compound & case & method & remark & smallest bond length d(Hf–O) [Å] & maximum Hf–O bond length [Å] & Hf–N bond length to the adsorbate [Å] \\
\hline
non-crystalline HfO$_2$ carrying 6.7 OH per nm² of surface & surface Hf atom (bonded to 6 O, and to N of the adsorbate; 1.5 Å below the adsorbate-free surface's top heavy atom) beside the adsorbed product of the step O-H* + Ta(NMe2)5 → O-Ta(NMe2)4* + HNMe2, θ = 0.84 nm⁻² & r2SCAN+rVV10 & one small patch, and a learned potential made the glass; the product may have lower forms & 2.02 & 2.28 & 2.31 \\